formula & space group & case & functional & remark & result \\
\hline
Si & Fd-3m & interstitial K at the 30° Shockley partial, Burgers vector 1/6⟨112⟩, line along ⟨110⟩, glide plane (111), core structure: glide set, with its core atoms paired along the line, one defect per 15.4 Å of line & DFT-r2SCAN & this method missed its lab check & binding energy to the dislocation (positive = attractive) at a Fermi level 0.14 eV above the VBM 3.84 eV; binding energy to the dislocation (positive = attractive) at a Fermi level 0.73 eV above the VBM 3.51 eV \\
Pt & Fm-3m & Ag on Pt's site at the 1/2⟨110⟩ 60° dislocation, Burgers vector 1/2⟨110⟩, line along ⟨110⟩, glide plane (111), one defect per 8.3 Å of line & r²SCAN on PBEsol geometries & this method missed its lab check in other metals & Eb to the dislocation, positive if attractive 0.23 eV \\
gallium arsenide & F-43m & Ga vacancy at the Ga-core 30° Shockley partial, Burgers vector 1/6⟨112⟩, line along ⟨110⟩, glide plane (111), core structure: glide set, with its core atoms paired along the line, one defect per 16.0 Å of line & DFT-r2SCAN & this method missed its lab check in Si & Eb to the dislocation (q = 0, Eb > 0 attractive) 1.95 eV \\
germanium & Fd-3m & Ge-site B at a perfect (undissociated) screw dislocation, Burgers vector 1/2⟨110⟩, line along ⟨110⟩, core structure: glide set, reconstructed with a double period, one defect per 16.1 Å of line & DFT-r2SCAN & this method missed its lab check in Si; the clean dislocation would itself be charged & Eb to the dislocation (q = -1, Eb > 0 attractive) 0.07 eV \\
molybdenum & Im-3m & gallium replacing molybdenum at the pure edge (1/2)⟨111⟩ dislocation, Burgers vector b = 1/2⟨111⟩, ξ = ⟨112⟩, glide on (110), linear defect density of 1 per 7.7 Å & r²SCAN on PBEsol geometries & this method missed its lab check in other metals & Eb to the dislocation, positive if attractive 0.78 eV \\
aluminum nitride & P63mc & interstitial hydrogen at an undissociated basal-plane screw dislocation, Burgers vector 1/3⟨11-20⟩, line along ⟨11-20⟩, core structure: shuffle set, in the middle of a six-membered ring, one defect per 12.4 Å of line & HSE06 on r²SCAN geometries & the same calculation in r2SCAN missed its lab check in Si & binding energy to the dislocation (positive = attractive) at a Fermi level 0.27 eV above the VBM 1.20 eV; binding energy to the dislocation (positive = attractive) at a Fermi level 5.28 eV above the VBM 0.29 eV \\
tungsten & Im-3m & gallium replacing tungsten at the pure edge (1/2)⟨111⟩ dislocation, Burgers vector b = 1/2⟨111⟩, ξ = ⟨112⟩, glide on (110), linear defect density of 1 per 7.7 Å & RPBE on PBEsol geometries & the same calculation in r2SCAN missed its lab check & Eb to the dislocation, positive if attractive 0.97 eV \\
Ir & Fm-3m & interstitial N at the 1/2⟨110⟩ edge dislocation, Burgers vector 1/2⟨110⟩, line along ⟨112⟩, glide plane (111), one defect per 9.4 Å of line & DFT-PBEsol & the same calculation in r2SCAN missed its lab check in other metals; the core shifts or is rebuilt, so it depends on the defects' spacing & Eb to the dislocation, positive if attractive 2.00 eV \\
gallium nitride & P63mc & Ni_i at the threading screw dislocation (b = c), screw dislocation, b = [0001], line parallel to b, lowest-energy core configuration found, 1 defect per 10.4 Å of dislocation length & DFT-r2SCAN & this method missed its lab check in Si & Eb to the dislocation (q = +1, Eb > 0 attractive) 4.02 eV; Eb to the dislocation (q = 0, Eb > 0 attractive) 4.15 eV \\
silicon carbide & P63mc & hydrogen interstitial at the 90-degree C-core basal-plane Shockley partial, 4H polytype, Burgers vector 1/3⟨1-100⟩, line along ⟨11-20⟩, glide plane (0001), core structure: glide set, with the single-period reconstruction, one defect per 12.3 Å of line & DFT-r2SCAN & this method missed its lab check in Si; the clean core has a lower form, which was corrected for & binding energy to the dislocation (positive = attractive) at a Fermi level 0.51 eV above the VBM 1.47 eV; binding energy to the dislocation (positive = attractive) at a Fermi level 2.07 eV above the VBM 2.01 eV \\
cobalt & P63/mmc & Co vacancy at the basal ⟨a⟩-type edge dislocation, b = 1/3⟨11-20⟩, line direction ⟨1-100⟩, slip plane (0001), one defect per 8.7 Å of dislocation line & RPBE & the same calculation in r2SCAN missed its lab check in other metals & Eb to the dislocation, positive if attractive 0.66 eV \\
indium phosphide & F-43m & P-site Ga at a perfect (undissociated) screw dislocation, Burgers vector 1/2⟨110⟩, line along ⟨110⟩, core structure: glide set, reconstructed with a double period, one defect per 16.7 Å of line & HSE06 on r²SCAN geometries & the same calculation in r2SCAN missed its lab check in Si & binding energy to the dislocation (positive = attractive) at a Fermi level 0.55 eV above the VBM 1.88 eV; binding energy to the dislocation (positive = attractive) at a Fermi level 1.25 eV above the VBM 1.33 eV \\
rhodium & Fm-3m & C_i at the 1/2⟨110⟩ 60° dislocation, Burgers vector b = 1/2⟨110⟩, ξ = ⟨110⟩, glide on (111), linear defect density of 1 per 8.0 Å & r²SCAN on PBEsol geometries & this method missed its lab check in other metals & Eb to the dislocation, positive if attractive 0.72 eV \\
iron & Im-3m & N interstitial at the 1/2⟨111⟩ screw dislocation, dislocation with b = 1/2⟨111⟩ lying along ⟨111⟩, defect–image distance 7.4 Å along the line & r²SCAN on RPBE geometries & this method missed its lab check; functionals differ widely in iron; may be wrong, to judge by measurements & Eb to the dislocation, positive if attractive 0.19 eV \\
Nb & Im-3m & interstitial F at the 1/2⟨111⟩ screw dislocation, Burgers vector 1/2⟨111⟩, line along ⟨111⟩, one defect per 8.5 Å of line & DFT-PBEsol & the same calculation in r2SCAN missed its lab check in other metals & Eb to the dislocation, positive if attractive 0.14 eV \\
ruthenium & P63/mmc & substitutional Rh solute on the Ru site at the core of a basal-slip ⟨a⟩ edge dislocation, b = 1/3⟨11-20⟩, line direction ⟨1-100⟩, slip plane (0001), one defect per 9.3 Å of dislocation line & RPBE on PBEsol geometries & the same calculation in r2SCAN missed its lab check in other metals & Eb to the dislocation, positive if attractive 0.27 eV \\
aluminum & Fm-3m & interstitial nitrogen atom at the 1/2⟨110⟩ edge dislocation, Burgers vector b = 1/2⟨110⟩, ξ = ⟨112⟩, glide on (111), linear defect density of 1 per 9.8 Å & r²SCAN on PBEsol geometries & this method missed its lab check & Eb to the dislocation, positive if attractive 0.47 eV \\